Computed values

formula & system & theory & remark & result \\
\hline
Si(100) 2×1 with both atoms of every dimer bearing one Cl & etch step Cl2(g) → Cl (held as an anion, near the surface but with no covalent bond to it) + Cl (on the site's own Si and its neighbour Ge), with the surface's Si-Ge (the named bond) parted (the first reaction of Cl2 near the Si-Ge dimer bond of (*Ge)2(*GeCl)SiCl; Ge in place of three of the site's Si neighbours), 1.18 nm² cell & rev-vdW-DF2//r2SCAN+rVV10 & not checked against measurements & E_ads of the reactant prior to reaction (more negative = stronger binding) -0.19 eV; reaction energy from the separated reactants to the product -0.14 eV \\
α-cristobalite SiO2(101) with 4.9 single silanols per nm² & etch step (*O)3Si(CH3) + H2O(g) → (*O)3Si(OH) + CH4(g) (H2O replacing CH3), 1.63 nm² cell & HSE06-D3(BJ)//r2SCAN+rVV10 with a CCSD(T) cluster correction & not checked against measurements & E_ads = E(surface + reactant) − E(surface) − E(reactant) -0.70 eV; energy of reaction for infinitely separated reactants and products -1.15 eV; ΔE (separated reactants → adsorbed products) -1.32 eV; energy required to desorb the volatile reaction product 0.17 eV \\